| Crystal | Space group | Functional | Result |
|---|---|---|---|
| beta-CrPO4 | Cmcm | r2SCAN+U | bulk modulus 134 GPa |
| InScO3 | R-3 | PBEsol, with the gap widened to HSE06's | electronic part of the relative permittivity after widening the bandgap to that of HSE06 4.1; static dielectric constant with the band gap corrected to the HSE06 value 16.1 |